| Crystal | Symmetry | Method | Remark | Result |
|---|---|---|---|---|
| TbNiSb(100) (F-43m) on a Ge(100) (Fd-3m) substrate | - | r2SCAN+rVV10 | - | interfacial work of separation 1.78 J/m²; shortest nearest-neighbour distance across the interface 2.23 Å; interfacial dipole shift -0.735 eV |
| HfTi on amorphous ZrO2 | - | r²SCAN | a learned potential made the glass | work function of the metal surface exposed by separating the interface 3.58 eV; work of separation with slabs frozen at the interface geometry 4.62 J/m² |
| InP/ZnSe on ZnSe0.75Te0.25(110) | - | HSE06 + spin-orbit coupling | this method failed a lab check: barrier for electrons | conduction band offset ΔEc (positive if lower in the first layer) 0.135 eV |
| SiC(110) (F-43m) on a Si(110) (Fd-3m) substrate | - | r2SCAN+rVV10 | - | interfacial work of separation 3.34 J/m²; shortest nearest-neighbour distance across the interface 1.88 Å; interfacial dipole shift -0.104 eV |
| bilayer PdTe2 | - | r2SCAN+rVV10 | this method failed a lab check: work of separation | work of adhesion 0.571 J/m² |
| TiCrC2 | R-3m | r²SCAN | the magnetic order is undecided | magnetization M 0.45 μ_B/atom |
| Sr-terminated SrSnO3(010)–Re(0001) interface | - | r2SCAN+rVV10 | this method failed a lab check: a work of adhesion's change between two substrates | interfacial work of separation 0.960 J/m²; Wad (capped at 2γ_metal) 0.962 J/m²; equilibrium wetting angle θeq 134 deg |
| MgF2(100) (P4_2/mnm) on a ZnSnF6(11-20) (R-3) substrate | - | r2SCAN+rVV10 | - | interfacial work of separation 1.26 J/m²; shortest nearest-neighbour distance across the interface 1.92 Å; interfacial dipole shift 0.00961 eV |